Within r2SCAN+rVV10, antipolar Pbca-Hf₀.₅Zr₀.₅O₂ with 3.12% of the host cations replaced by magnesium and 1.56% of the oxygen sites left vacant to compensate (polar-phase (001) in-plane lattice, ε_∥ = +1%, this phase in its lowest-energy epitaxial orientation, single quasirandom Zr₁₆Hf₁₅MgO₆₃ supercell) is found to have a V/N_cation of 33.54 Å³ and an average biaxial film stress σ_f (compressive negative) of 2.9 GPa. Al on Si's site next to C on Si's site in 3C-SiC in F-43m (3C polytype, charge 0, spin 1/2, about Cs symmetry, nucleus: C with 4 C at 1.59 to 1.69 Å, part of the defect, 1.59 Å from the atom with the most spin) was studied in DD-PBE0 on HSE06 geometries, where its isotropic HFCC for ¹³C equals -15.6 MHz, its b(¹³C) (where A∥ = a + 2b) equals 1.35 MHz and its spin density integrated over the atom's Voronoi cell equals 0.001 electrons. The band of the N-C stretch of CH2 bonded to C and N (mixed with the rock of CH3 bonded to N; the higher in wavenumber of 2 such; one mode per cell) at the reacting site after the step Ge-H* + Hf(NEtMe)4 → Ge-Hf(NEtMe)3* + HNEtMe on H-saturated Ge(100)-2×1 (two H per dimer, one on each Ge) (computational cell 1.3 nm² in area) was studied in r2SCAN+rVV10 (remark: the product may have lower forms), where its average interatomic distance in the bonds that stretch equals 1.447 Å, its Cartesian IFC between the bonded atoms in the bond direction equals 19.8 eV/Å² and its relative contribution of the named vibration to the band equals 34 %. The band of the skeletal bend at N bonded to two C, Ir and Ti (mixed with the symmetric Ti-N stretch of N bonded to two C, Ir and Ti; rock of CH3 bonded to N; the higher in wavenumber of 2 such; one mode per cell) at the reacting site after the step Ti(NMe2)4 → Ti(NMe2)3* + NMe2* on Ir(111) (clean) (computational cell 1.0 nm² in area) was studied in r2SCAN+rVV10 (remark: not checked against measurements; the product may have lower forms), where its infrared band strength per cell for out-of-plane polarisation equals 5.0 km/mol. Within r2SCAN + transition-state theory with a kT/h prefactor, an O vacancy near the interface of SiO₂ on the polar faces of GaN (1.8 Å into the amorphous SiO2 from interface 2, the N face, (000-1), of GaN against SiO2, total charge +1, reaction: H in the O vacancy → the vacancy + H on a nearby anion) (remark: one path at one site in one model; not checked against measurements) is found to have a log10 of the zero-point-energy-corrected forward reaction frequency in Hz (s⁻¹) at 125 °C of -3.7, a log10 of the zero-point-energy-corrected forward reaction frequency in Hz (s⁻¹) at 400 °C of 3.3, a log10 of the ZPE-corrected reverse rate constant in s⁻¹ at 125 °C of 4.2 and a log10 of the ZPE-corrected reverse rate constant in s⁻¹ at 400 °C of 8.0. Within B3LYP-D4/C-PCM, the first transition state in the aqueous cleavage of the Si-Sb bond of SiH2(OH)-SbH2 (a cluster model of antimony-doped silicon) by acid hydrolysis with H3O⁺ (3 further explicit waters, etchant at 1 mol/L, associative path; at this point: 2 H transfers) is found to have a distance between the central Si and the leaving Sb of 2.597 Å and an imaginary frequency magnitude of 504 cm-1. Within r2SCAN+rVV10//rev-vdW-DF2, the Al(CH₃CH(CH₂)CH₃)3Cl surface species on the Al-terminated (10-11) facet of Ni₂Al₃ (remark: the same calculation in rev-vdW-DF2 missed its lab check) is found to have a formation energy w.r.t. Al(s) + CH₄(g) + HCl(g) + H₂(g) of 5.22 eV. Within RPBE, Ru segregated to a substitutional site at the Σ5 (310)[001] STGB in fcc Cu (one Ru atom per 0.20 nm² of GB area, tension normal to the GB at 0 K, lateral lattice parameters fixed, 40-site bicrystal, minimum width 3.6 Å, GB spacing 12 Å) (remark: not checked against measurements; usually a few % past an instability) is found to have an ideal tensile strength σ_max (peak normal stress) of 14.1 GPa. Within HSE06, Ta(Hf)-S(O) in baddeleyite-type HfO₂ (charge 0, spin 1/2, on the O site with 3 Hf at a mean 2.08 Å, about C1 symmetry, nucleus: Hf with 7 O at 2.04 to 2.24 Å, 3.35 Å from the atom with the most spin) (remark: hardly checked against measurements for such a metal; the isotropic part lacks core polarization) is found to have a ¹⁷⁷Hf principal hyperfine coupling constant (smallest in magnitude) of 17.5 MHz, an intermediate-magnitude principal value of the ¹⁷⁷Hf hyperfine tensor of 18.5 MHz and a largest-magnitude principal value of the ¹⁷⁷Hf hyperfine tensor of 18.9 MHz. Within PBEsol ΔSCF on HSE06 geometries, a Hf atom (bonded to 7 O at 2.01 to 2.37 Å; 4.6 Å from the defect's centre; 0.3 Å into the amorphous HfO2 from the interface) at interstitial H (charge +1; 1.3 Å into the amorphous HfO2 from the interface) in a stack of a-HfO₂ on a-SiO₂ (remark: atoms' shifts narrowly missed their lab check; one small model of the interface; includes a wider rearrangement of the stack; the frozen core made Hf's shifts 21% too large in test molecules) is found to have an E_B(Hf 4f, with defect) − E_B(Hf 4f, same atom without defect) of 0.26 eV, a Hf 4f initial-state shift referenced to the same atom without the defect of 0.28 eV and a final-state contribution to the Hf 4f core-level shift relative to the same atom without the defect of -0.02 eV. Within HSE06, V(O)-Y(Al) in sapphire (Al₂O₃) (charge -1, spin 1/2, about C1 symmetry, nucleus: Al with 5 O at 1.82 to 2.05 Å, 2.7 Å from the atom with the most spin) (remark: the isotropic part lacks core polarization) is found to have a principal ²⁷Al hyperfine coupling of smallest magnitude of 444 MHz, a principal ²⁷Al hyperfine coupling of second-largest magnitude of 444 MHz and a largest-magnitude principal value of the ²⁷Al hyperfine tensor of 513 MHz. Within r2SCAN ΔSCF on r2SCAN+rVV10 geometries, a Zr atom (in C11H24N3Zr; bonded to 3 N and 5 C, and to O of the surface) of reacted ZrCp(NMe2)3 (turned into C11H24N3Zr (with H from the slab, on O)) on hydroxylated (001) surface of anatase TiO₂ with 4.7 terminal OH groups per nm² (surface coverage 0.78 nm⁻²) (remark: its lab check passed, but had no case like this; the real surface's full reconstruction is left out; its calibration, in a metal, may not carry over; other products may be lower; less sure for a transition metal in a compound) is found to have an E_B(Zr 3d5/2) (adsorbate-free surface E_vac = 0, calibrated to one experimental line) of 185.93 eV. Sr(La)-Hf(La) in hexagonal La₂O₃ in P-3m1 (global-minimum configuration found for each charge state) was studied in HSE06 (remark: not checked against measurements), where its (0/-1) defect level above the top of the valence band equals 4.81 eV, its pressure coefficient of ε(0/-1) − E_V equals 21 meV/GPa and its shift per unit pressure of the (0/-1) trap depth measured from the conduction band edge, E_C − E_T equals -15 meV/GPa. amorphous Y₂O₃ with one added Co atom (q = 0, average of the lowest-energy sites of the cells) was studied in r2SCAN (remark: not checked against measurements; a learned potential made the glass; the glass settled further in some cells), where its E_sol vs. bulk Co equals 1.76 eV and its formation energy with μ_Co set to the energy of an isolated Co atom equals -2.86 eV. Within r2SCAN+rVV10, the band of the Mo-Cl stretch of Cl bonded to Mo (mixed with the skeletal bend at Mo bonded to Cl and three O; one mode per cell) at the reacting site after the step O-SiMe3* + MoO2Cl2 → O-MoO2Cl* + SiMe3Cl (earlier: SiMe3(NMe2) binds at O-H and loses NMe2 as HNMe2) on α-cristobalite SiO₂(101) slab bearing 4.9 single silanols (≡Si-OH) per square nanometer of surface (computational cell 1.6 nm² in area) (remark: the product may have lower forms) is found to have an average interatomic distance in the bonds that stretch of 2.278 Å and a Cartesian IFC between the bonded atoms in the bond direction of 14.4 eV/Å². Within RPBE at r2SCAN's lattice, Ge(Zr)-C(O) in monoclinic ZrO₂ in P2₁/c (charge +4, at a 3-fold site of O, C1 symmetry, local vibrational mode: the highest of 3, mainly a stretch of O-C) (remark: its lab check passed, but had no case like this) is found to have a mode frequency (harmonic) of 1496 cm-1.